Calculated properties

[r²SCAN] Zr3AlN (#63): interband ε2 (0.5 eV) = 26, interband ε2 (0.75 eV) = 27, interband ε2 (1 eV) = 19, interband ε2 (1.25 eV) = 17, interband ε2 (1.5 eV) = 20, interband ε2 (2 eV) = 18
[r²SCAN] Sc4Au3Ga (#166): interband ε2 (0.5 eV) = 72, interband ε2 (0.75 eV) = 26, interband ε2 (1 eV) = 14, interband ε2 (1.25 eV) = 11, interband ε2 (1.5 eV) = 10, interband ε2 (2 eV) = 11
[r²SCAN] SrLaPd2P2 (#164): interband ε2 (3 eV) = 7.2, interband ε2 (5 eV) = 6.3
[r²SCAN] YPt6Zn (#123): interband ε2 (0.5 eV) = 38, interband ε2 (0.75 eV) = 41, interband ε2 (1 eV) = 40, interband ε2 (1.25 eV) = 37, interband ε2 (1.5 eV) = 31, interband ε2 (2 eV) = 21
[r²SCAN] MgAu3Zn2 (#65): interband ε2 (0.5 eV) = 100, interband ε2 (0.75 eV) = 35, interband ε2 (1 eV) = 23, interband ε2 (1.25 eV) = 23, interband ε2 (1.5 eV) = 18, interband ε2 (2 eV) = 21
[r²SCAN] Zr2PdC (#63): interband ε2 (0.5 eV) = 58, interband ε2 (0.75 eV) = 44, interband ε2 (1 eV) = 28, interband ε2 (1.25 eV) = 20, interband ε2 (1.5 eV) = 18, interband ε2 (2 eV) = 19
[r2SCAN+rVV10] BaYTe2 (#166): interband ε2 (3 eV) = 2.7, interband ε2 (5 eV) = 9.1
[r²SCAN] SrAu6Al (#123): interband ε2 (3 eV) = 6.3, interband ε2 (5 eV) = 4.3
[r²SCAN] ordered MgPdIn0.5Ga0.5 (#26): interband ε2 (3 eV) = 11, interband ε2 (5 eV) = 5.1
[r²SCAN] HfNiCuZn (#216): interband ε2 (0.5 eV) = 73, interband ε2 (0.75 eV) = 65, interband ε2 (1 eV) = 34, interband ε2 (1.25 eV) = 19, interband ε2 (1.5 eV) = 13, interband ε2 (2 eV) = 15
[r2SCAN+U] YCr2O6 (#162): interband ε2 (0.5 eV) = 32, interband ε2 (0.75 eV) = 15, interband ε2 (1 eV) = 5.3, interband ε2 (1.25 eV) = 1.7, interband ε2 (1.5 eV) = 1.5, interband ε2 (2 eV) = 3.6
[r²SCAN] Co4RhS8 (C2/m): interband ε2 (3 eV) = 12, interband ε2 (5 eV) = 6.8
[r²SCAN] Hf4Ir7Si6 (#229): interband ε2 (3 eV) = 21, interband ε2 (5 eV) = 16
[r²SCAN] TaNb2W2Mo4 (#12): interband ε2 (0.5 eV) = 54, interband ε2 (0.75 eV) = 41, interband ε2 (1 eV) = 33, interband ε2 (1.25 eV) = 34, interband ε2 (1.5 eV) = 31, interband ε2 (2 eV) = 25
[r²SCAN] Hf2NbRu3 (P4/mmm): interband ε2 (0.5 eV) = 53, interband ε2 (0.75 eV) = 45, interband ε2 (1 eV) = 41, interband ε2 (1.25 eV) = 28, interband ε2 (1.5 eV) = 22, interband ε2 (2 eV) = 23
[r²SCAN] La5RuSn2 (Pbam): interband ε2 (0.5 eV) = 40, interband ε2 (0.75 eV) = 25, interband ε2 (1 eV) = 26, interband ε2 (1.25 eV) = 22, interband ε2 (1.5 eV) = 21, interband ε2 (2 eV) = 18
[r2SCAN+rVV10] Bi5S7 (#12): interband ε2 (0.5 eV) = 21, interband ε2 (0.75 eV) = 14, interband ε2 (1 eV) = 8.5, interband ε2 (1.25 eV) = 3.4, interband ε2 (1.5 eV) = 1.9, interband ε2 (2 eV) = 5.2
[r²SCAN] MgPd2Zn2 (C2/m): interband ε2 (3 eV) = 6.9, interband ε2 (5 eV) = 5.8
[r²SCAN] Y2Cu5Zn5 (Pmmm): interband ε2 (3 eV) = 7.1, interband ε2 (5 eV) = 6.9
[r²SCAN] Y8C3NS4 (#166): interband ε2 (3 eV) = 4.6, interband ε2 (5 eV) = 6.7
[r²SCAN] Mg6PdBi2 (#189): interband ε2 (3 eV) = 15, interband ε2 (5 eV) = 4.8
[r²SCAN] CeNiSi (#109): interband ε2 (0.5 eV) = 47, interband ε2 (0.75 eV) = 49, interband ε2 (1 eV) = 39, interband ε2 (1.25 eV) = 34, interband ε2 (1.5 eV) = 28, interband ε2 (2 eV) = 22
[r²SCAN] MnPdZnGa (#216): interband ε2 (3 eV) = 11, interband ε2 (5 eV) = 9.8
[r²SCAN] Tm5Pt3 (#193): interband ε2 (3 eV) = 8.7, interband ε2 (5 eV) = 8.0